First-principles data

hydroxylated monoclinic HfO₂(1̄11) with terminal and bridging OH densities of 2.3 and 2.3 nm⁻² respectively, band of the O-H stretch of hydrogen-bonded OH bonded to two Hf (2 modes per cell) at the reacting site before the step O-H* + MoOCl4 → O-MoOCl3* + HCl, 1.3 nm² per periodic cell
functional: rev-vdW-DF2
remark: such values missed their lab check in r2SCAN+rVV10; other bonds also changed, which the equation doesn't show
harmonic band position averaged over modes with intensities as weights: 2947 1/cm